Calculations on bis(ethylbenzene)molybdenum adsorbed on a full inhibitor layer of acetic acid (bound by AcOH + OH* → C2H3O2* + H2O; 3.4 per nm²) on amorphous SiO$_2$ with 4.1 OH/nm² (in-plane cell area 1.45 nm²) with optB88-vdW//r²SCAN+rVV10 (remark: not checked against measurements; one patch of a glass that a learned potential made; the slab has a lower form) yield a molecular adsorption energy, E(surface + molecule) − E(surface) − E(molecule) of -0.98 eV.

Calculations on (diisopropylamino)silane adsorbed on bare (110) face of tungsten (in-plane cell area 1.13 nm²) with r²SCAN+rVV10 yield a molecular adsorption energy, E(surface + molecule) − E(surface) − E(molecule) of -3.71 eV.

With RPBE//r²SCAN+rVV10, we obtain for benzaldehyde adsorbed on bare (110) face of molybdenum (in-plane cell area 1.12 nm²) (remark: not checked against measurements) a molecular adsorption energy, E(surface + molecule) − E(surface) − E(molecule) of -2.13 eV.

With rev-vdW-DF2//r²SCAN+rVV10, we obtain for Mo(C6H6)2 adsorbed on a full inhibitor layer of bis(dimethylamino)dimethylsilane (bound by SiMe2(NMe2)2 → SiC4H12N* + C2H6N*; 1.1 per nm²), less one molecule per cell, on bare TiN(100) (1.78 nm² cell) (remark: not checked against measurements; a structure isn't fully relaxed; its electronic state is in doubt) a molecular adsorption energy, E(surface + molecule) − E(surface) − E(molecule) of -0.79 eV.

Calculations on dichlorobis(cyclopentadienyl)hafnium adsorbed on a full inhibitor layer of bis(dimethylamino)dimethylsilane (bound by SiMe2(NMe2)2 + H* → SiC4H12N* + C2H7N; 1.7 per nm²) on amorphous HfO$_2$ with 6.7 OH/nm² (in-plane cell area 1.19 nm²) with optB88-vdW//r²SCAN+rVV10 (remark: not checked against measurements; one patch of a glass that a learned potential made) yield a molecular adsorption energy, E(surface + molecule) − E(surface) − E(molecule) of -0.89 eV.

Calculations on tricarbonyl(trimethylenemethane)ruthenium adsorbed on a full inhibitor layer of butanethiol (bound by BuSH + OH* → C4H9S* + H2O; 3.1 per nm²), less one molecule per cell, on amorphous Ta$_2$O$_5$ with 4.7 OH/nm² (in-plane cell area 1.27 nm²) with optB88-vdW//r²SCAN+rVV10 (remark: not checked against measurements; one patch of a glass that a learned potential made; the slab has a lower form) yield a molecular adsorption energy, E(surface + molecule) − E(surface) − E(molecule) of -1.25 eV.

Calculations on bis(tert-butylimido)bis(dimethylamido)molybdenum adsorbed on hydroxylated monoclinic ZrO$_2$(-111) with 4.5 bridging OH nm⁻² (in-plane cell area 1.33 nm²) with r²SCAN+rVV10 (remark: not checked against measurements; includes a rearrangement of the surface) yield a molecular adsorption energy, E(surface + molecule) − E(surface) − E(molecule) of -2.23 eV.

With HSE06-D3(BJ)//r²SCAN+rVV10, we obtain for bis(ethylcyclopentadienyl)ruthenium adsorbed on a full inhibitor layer of hexafluoroacetylacetone (enol) (bound by Hhfac + NH2* → C5HO2F6* + NH3; 1.7 per nm²) on NH$_2$/NH-terminated amorphous Si$_3$N$_4$ (4.3 NH$_2$/nm², 4.3 NH/nm²) (in-plane cell area 1.16 nm²) (remark: not checked against measurements; one patch of a glass that a learned potential made; the slab has a lower form) a molecular adsorption energy, E(surface + molecule) − E(surface) − E(molecule) of -0.58 eV.

Calculations on HfCl4 adsorbed on (0001) face of ruthenium with atomic oxygen adsorbed in one of every four hcp hollows (2×2 periodicity) (in-plane cell area 1.01 nm²) with RPBE//r²SCAN+rVV10 (remark: not checked against measurements) yield a molecular adsorption energy, E(surface + molecule) − E(surface) − E(molecule) of -0.33 eV.

With ωB97M-V//r²SCAN+rVV10, we obtain for HfCl4 adsorbed on a full inhibitor layer of bis(dimethylamino)dimethylsilane (bound by SiMe2(NMe2)2 + H* → SiC4H12N* + C2H7N; 1.8 per nm²) on amorphous Al2O3 with 7.2 OH per nm² (1.11 nm² cell) (remark: not checked against measurements; includes a rearrangement of the surface; one patch of a glass that a learned potential made; the slab has a lower form) a molecular adsorption energy, E(surface + molecule) − E(surface) − E(molecule) of -1.76 eV.

Calculations on tetrakis(ethylmethylamido)hafnium adsorbed on a full inhibitor layer of pyridine (bound by pyridine → C5H4N* + ½ H2; 4.7 per nm²) on bare (111) face of copper (in-plane cell area 1.48 nm²) with optB88-vdW//r²SCAN+rVV10 (remark: not checked against measurements) yield a molecular adsorption energy, E(surface + molecule) − E(surface) − E(molecule) of -0.95 eV.

Calculations on HfI4 adsorbed on model native oxide of Mo: a-MoO$_3$, 4.1 OH nm⁻² (in-plane cell area 1.46 nm²) with HSE06-D3(BJ)//r²SCAN+rVV10 (remark: not checked against measurements; includes a rearrangement of the surface; one patch of a glass that a learned potential made) yield a molecular adsorption energy, E(surface + molecule) − E(surface) − E(molecule) of -1.45 eV.

With r²SCAN+rVV10, we obtain for butanethiol adsorbed on Si(100)-2×1 fully covered by H–Si–Si–OH dimers with the same orientation along the row (in-plane cell area 1.18 nm²) (remark: not checked against measurements) a molecular adsorption energy, E(surface + molecule) − E(surface) − E(molecule) of -0.66 eV.

With ωB97M-V//r²SCAN+rVV10, we obtain for bis(ethylcyclopentadienyl)ruthenium adsorbed on a full inhibitor layer of (dimethylamino)trimethylsilane (bound by SiMe3(NMe2) + H* → SiC3H9* + C2H7N; 3.4 per nm²) on amorphous TiO$_2$ with 4.1 OH/nm² (in-plane cell area 1.46 nm²) (remark: not checked against measurements; one patch of a glass that a learned potential made) a molecular adsorption energy, E(surface + molecule) − E(surface) − E(molecule) of -0.86 eV.